DFT results

formula  symmetry  system  method  CBM effective mass [m₀]
CdPbSe2  I-42d, #122  -  LDA  0.45
magnesium metasilicate  P21/c, #14  (100)-plane biaxial strain: +3%  r²SCAN+D3(BJ)  0.44